Computed values

TiPd2In (P63/mmc, #194), (11-20) surface, thickness t = 8.7 Å by r2SCAN+SOC -> density of electronic states g(E) within roughly 0.2 eV on either side of the Fermi level 0.701 states/eV per atom
Sn2Ge5Se2Te5 (Cm, #8), I_Se (next to 6 Ge), 1 of 6 replaced by TM (remark: doubtful: it includes the strain energy of another functional's geometry) -> energy of substitution 0.72 eV